Ir6Al2B [Fm-3m], (111) surface, 18.1 Å film; rMS-RPBEl; electronic density of states near the Fermi level (within about 0.2 eV): 0.635 states/eV per atom
PbBrI (0 0 1) surface [Pnma], d_slab = 10.6 Å; r²SCAN (remark: doubtful: the cell's symmetry or starting geometry may have kept it from a lower structure); surface energy σ: 0.24 J m-2
NbMoS2Se2 [P-1]; r²SCAN; electronic density of states near the Fermi level (within about 0.4 eV): 0.516 states/eV per atom
Nb6Co2BiSb [Pm]; r²SCAN; electronic density of states near the Fermi level (within about 0.4 eV): 0.710 states/eV per atom; Voigt–Reuss–Hill shear modulus: 61.78 GPa; E_Hill: 162.8 GPa; E_mix (ref. Nb3CoBi and Nb3CoSb, both P21/m): 2.399 meV atom⁻¹; polycrystalline Poisson's ratio ν (Hill average): 0.317; v_L (polycrystal): 5.015 km/s
L12 CrPt3 (3 1 1) surface, d_slab = 5.8 Å; HISS; WF: 4.86 eV
CaCu2Zn2 [I4/mmm], neutral vacant copper site (6-fold site), 30-atom cell, chemical potentials of the pure elements; r²SCAN; formation energy E_f: 0.59 eV
MgZn4Se4Te (0 1 0) surface [Cm], d_slab = 4.1 Å; HISS; electron affinity χ: 2.88 eV
GeC [P-6m2]; HISS; calculated direct band gap: 2.882 eV
TaW2Mo2Si10 [I4/mmm], tin atom occupying a silicon lattice site (next to 5 Si, 1 Ta and 4 W), Sn doping level: 5%; GGA-PBEsol; electronic density of states near the Fermi level (within about 0.4 eV): 0.188 states/eV per atom
Ca2MgRh3, (10-10)-oriented slab, roughly 10 angstroms thick, using the ordered phase's crystallographic axes, outermost calcium atoms replaced by lanthanum; HISS; electronic density of states near the Fermi level (within about 0.2 eV): 0.404 states/eV per atom
GdTe2 (1 0 0) surface [P4/nmm], d_slab = 6.6 Å; HISS; total magnetic moment per atom: 2.38 Bohr magnetons per atom
TiVS3 [P2_1/m]; MACE-MPA-0 (machine-learned potential); E_f: -1.21 eV/atom
Mg6AgAl [I4/mmm], (100) surface, 8.9 Å film; MACE-MPA-0 (machine-learned potential); surface energy σ: 0.70 J m-2
ZrNiGe (1 0 0) surface [P4/nmm], d_slab = 13.3 Å; HSEsol (remark: doubtful: it includes the strain energy of another functional's geometry); surface energy σ: 2.45 J m-2
CdGeO3 [C2/c], (001) surface, 5.3 Å film; mBEEF (remark: doubtful: it includes the strain energy of another functional's geometry); surface energy σ: 0.72 J m-2
TaPtCuZn [F-43m]; r²SCAN; E_f: -0.34 eV/atom
ZrTiAs2 [P6_3mc]; GAM; electronic density of states near the Fermi level (within about 0.2 eV): 0.384 states/eV per atom
GeSi8C [R3m], gallium atom occupying a silicon lattice site (site 1 of 8), site fraction 1/32; HSE; electronic density of states near the Fermi level (within about 0.4 eV): 0.070 states/eV per atom
Pd4As [P-421c]; PET-OMat-S (machine-learned potential); mean atomic volume: 15.9 Å³ per atom
TaNbW6 (0 1 0) surface [Imm2], d_slab = 11.2 Å; HSE12s (remark: doubtful: it includes the strain energy of another functional's geometry); surface energy σ: 3.57 J m-2
TiPt2Zn2 (0 0 1) surface [C2/m], d_slab = 13.3 Å; vdW-DF-C09; electronic density of states near the Fermi level (within about 0.2 eV): 0.409 states/eV per atom
UFe6Ge6 [P6/mmm]; GGA-PBEsol; electronic density of states near the Fermi level (within about 0.4 eV): 1.281 states/eV per atom; maximum spin magnetic moment on a single atom: 1.403 μ_B
BaAl2Ti2O8 [P-3], neutral vacant oxygen site (3-fold site), 26-atom supercell; DD-RSH-CAM; calculated maximum bandgap in the neighbourhood of the Fermi energy: 4.893 eV; calculated energy gap between occupied and unoccupied states: 4.893 eV
Ta3Nb2Fe [Cmmm], neutral Ta vacancy (next to 2 Fe, 6 Nb and 6 Ta), 24-atom cell; GGA-PBEsol; electronic density of states near the Fermi level (within about 0.4 eV): 0.996 states/eV per atom; near-E_F spin polarization: 3.20 %; cell spin magnetic moment: 1.111 μ_B; maximum spin magnetic moment on a single atom: 0.792 μ_B